Computed values

TlCdSbBr6(11-20) surface (space group P312, #149) (d_slab = 14.3 Å) was studied in HISS, where its calculated lowest direct bandgap equals 4.040 eV.
Within AM05, V5S8 (space group C2/m, #12) is found to have a calculated E_g of 0.0 eV.
Within DFT-LDA, Ta substituting for Ge in Sc5Ge3 (space group P63/mcm) (1 in 12) is found to have a density of states within about 0.4 eV of the Fermi energy of 0.777 states/eV per atom.
Mg6ZnIn2(10-10) surface (space group P-62m, #189) (d_slab = 14.0 Å) was studied in mBEEF, where its vacuum work function equals 4.0 eV.
A neutral Ti vacancy (site 1 of 2) in Ti3Ta3Si4 (space group C2) (30-atom cell, from the pure elements) was studied in DFT (PBEsol) (remark: doubtful: it relaxed to a cell whose proportions differ from the given one's by over 8%), where its formation enthalpy equals 3.9 eV.
A neutral In vacancy (site 1 of 4) in In4Al3Sb7 (space group Cm) (42-atom cell) was studied in PBE0 (remark: doubtful), where its total spin magnetic moment of the cell equals 1 μ_B.
O-site P (P_O) (site 1 of 2) in LuH2O2Cl (space group Pnma, #62) (1/16 substitution) was studied in PBEsol+D3(BJ), where its calculated largest spacing between adjacent energy levels near the Fermi level equals 2.271 eV and its calculated gap between the highest occupied and lowest unoccupied levels equals 0.242 eV.
A neutral Zr vacancy (site 1 of 3) in Hf2Zr5C7 (space group R-3m) (42-atom cell) was studied in r2SCAN+SOC, where its density of states within about 0.4 eV of the Fermi energy equals 0.262 states/eV per atom.